{"compound": "Nb₃Ta₅", "space_group": "P4/mmm", "method": "r2SCAN meta-GGA", "enthalpy of formation [eV/atom]": 0.00}
{"compound": "Fe₂Ta", "space_group": "P6₃/mmc", "method": "r2SCAN meta-GGA", "bulk modulus B_0 [GPa]": 194}
{"compound": "AlInN₂", "space_group": "Pna2₁", "method": "r2SCAN meta-GGA", "shear modulus G [GPa]": 89.6, "Young's modulus E [GPa]": 230, "Poisson's ratio": 0.28, "mass density [g/cm³]": 5.54, "bulk modulus (K) [GPa]": 174, "universal anisotropic index": 0.08}
{"compound": "CrIr₂Zn", "space_group": "P4/mmm", "method": "r2SCAN meta-GGA", "Fermi-level density of states g(E_F) in the presence of SOC [per eV per atom]": 0.63, "E_coh (SOC) [eV/atom]": 4.68}
{"compound": "GeMnSe₄Tl₂", "space_group": "I4̄2m", "method": "r2SCAN+rVV10", "⟨V_Bader⟩(Tl) [Å3]": 27.1, "⟨V_Bader⟩(Mn) [Å3]": 15.0, "⟨V_Bader⟩(Ge) [Å3]": 15.3, "⟨V_Bader⟩(Se) [Å3]": 31.4}
{"compound": "Au₃MgZn₄", "space_group": "Immm", "method": "r2SCAN meta-GGA", "calculated E_g (with SOC) [eV]": 0.00}
{"compound": "Mo₂S₂Sb", "space_group": "P2₁/m", "method": "r2SCAN meta-GGA", "avg. Bader charge (Mo) [e]": 0.93, "avg. Bader charge (Sb) [e]": -0.35, "avg. Bader charge (S) [e]": -0.76}
{"compound": "Y4PdSi3", "space_group": "Pmm2", "method": "r2SCAN meta-GGA", "enthalpy of formation [eV/atom]": -0.88}
{"compound": "C₈H₈ClIO", "space_group": "P2₁/c", "method": "r2SCAN+rVV10", "avg. Bader charge (C) [e]": 0.04, "avg. Bader charge (H) [e]": 0.14, "avg. Bader charge (O) [e]": -1.21, "avg. Bader charge (I) [e]": 0.01, "avg. Bader charge (Cl) [e]": -0.27}
{"compound": "Rb3NaIr2O8", "space_group": "C2/m", "method": "r2SCAN meta-GGA", "max. atomic-sphere spin moment m_s [Bohr magnetons]": 0.31}
{"compound": "Br₂H₄NRb", "space_group": "I4₁/amd", "method": "r2SCAN meta-GGA", "avg. Bader charge (Rb) [e]": 0.85, "avg. Bader charge (N) [e]": -1.13, "avg. Bader charge (H) [e]": 0.48, "avg. Bader charge (Br) [e]": -0.82}
{"compound": "TaFeRu2", "space_group": "P4/mmm", "method": "r2SCAN meta-GGA", "Fermi-level density of states g(E_F) in the presence of SOC [per eV per atom]": 0.30, "E_coh (SOC) [eV/atom]": 6.37}
{"compound": "rock-salt CsH", "space_group": "Fm-3m", "measured": "formation enthalpy = -54.2 kJ/mol (rock-salt, 298 K)", "method": "r2SCAN+rVV10", "enthalpy of formation [eV/atom]": -0.29}
{"compound": "YPdAl2", "space_group": "Cmcm", "method": "r2SCAN meta-GGA", "interband contribution to ε_2 at 3 eV": 9.0, "interband contribution to ε_2 at 5 eV": 8.8}
{"compound": "AgP₁₅", "space_group": "P1̄", "method": "r2SCAN+rVV10", "second-order elastic constant C24 [GPa]": 10.7, "second-order elastic constant C25 [GPa]": -4.1, "second-order elastic constant C26 [GPa]": 43.2, "second-order elastic constant C34 [GPa]": -1.1, "second-order elastic constant C35 [GPa]": -1.3, "second-order elastic constant C36 [GPa]": 3.6}
{"compound": "MgTi2Co3", "space_group": "P4/mmm", "method": "r2SCAN meta-GGA", "Ti 3d projected DOS at the Fermi level (states/eV per Ti atom)": 0.42, "Co 3d projected DOS at the Fermi level (states/eV per Co atom)": 0.30}